Simulation summary

formula  space group  system  theory  remark  bulk modulus K [GPa]  experimental value
Ga3PAs2  P3m1  -  LDA  -  79  -
ScNbMo2  P2/m  -  PET-MAD-S 1.6 (machine-learned potential)  -  154  -
Cs2SnBr6  Fm-3m  on the lattice of Cs2SnI6  MACE-MPA-0 (machine-learned potential)  -  2  -
W  -  -  PBEsol  -  326  bulk modulus 324 GPa
CuPt-ordered Ga2PAs  R3m  on the lattice of Al2PAs  MACE-MPA-0 (machine-learned potential)  -  79  -
TaNbAl4  P2  -  PET-MAD-S 1.6 (machine-learned potential)  -  120  -
Sn2TeS  P4/mmm  -  PET-OMat-S (machine-learned potential)  -  46  -
Hg4SeS3  P-43m  -  LDA  -  63  -
Hg6S3Se2Te  P3m1  -  MACE-MPA-0 (machine-learned potential)  -  41  -
Al4Sb3Bi  P-4m2  on the lattice of Ga4Sb3Bi  SevenNet-0+D3(BJ) (machine-learned potential)  -  56  -
wurtzite HgTe  -  -  PET-MAD-S 1.6+D3(BJ) (machine-learned potential)  -  42  HgTe (zincblende, F-43m): bulk modulus 42.3 GPa
As3N5  Imm2  -  PET-OMat-S (machine-learned potential)  -  82  -
CuVS2  P-3m1  -  MACE-MPA-0 (machine-learned potential)  not the ground state  76  -
Pd2NCl  P-4m2  on the lattice of Pt2NCl  LDA  -  128  -
PtNi2Si6  P-3m1  -  SevenNet-0 (machine-learned potential)  -  157  -
InGaAsP  Pmm2  -  PBEsol  -  67  -